Simulation summary

According to PET-OMat-S (machine-learned potential), BaIr in R-3m has a cell volume per atom of 38.9 Å3/atom.

At the PET-MAD-S 1.6 (machine-learned potential) level, Ta3Ti5 in P4/mmm shows a cell volume per atom of 17.4 Å3/atom.